Calculated properties

## MgO:Be (rock salt, 2 Be_Mg in 16 f.u.), one quasi-random cell, (111) film clamped to the lattice of VN, space group P1, pseudocubic axes a ≤ b ≤ c
PBEsol on r2SCAN+rVV10 geometries results
remark: not checked against measurements
mean Born effective charge of Be along a: 1.97 e
mean Born effective charge of Be along b: 1.98 e
mean Born effective charge of Be along c: 2.03 e
mean Born effective charge of Mg along a: 1.95 e
mean Born effective charge of Mg along b: 1.96 e
mean Born effective charge of Mg along c: 1.95 e